First-principles data

[HSE06] L12 AuNi₃ (remark: without LO-TO splitting): maximum zone-center phonon frequency (no LO-TO splitting) = 255 cm-1
[EV93] Cs₂MgI₄ (I4/mmm): effective mass of electrons = 0.50 m_e